{"compound": "N2H4* dissociation to NH2NH* + H* on CH2CHCH2/Mo(110) with 2.7 CH2CHCH2 species/nm²", "system": "supercell area of 1.12 nm²", "method": "harmonic transition-state theory on rev-vdW-DF2", "remark": "this method missed its lab check on clean surfaces' barriers; any barrier to entering the layer is left out", "log10 of the reaction probability per collision from the gas (300 °C, if the layer doesn't block it)": 0.0}